DD-r2SCANH run on MoMgSrBaO6 (F-43m), at p = 10 GPa finished: calculated lowest direct bandgap = 4.342 eV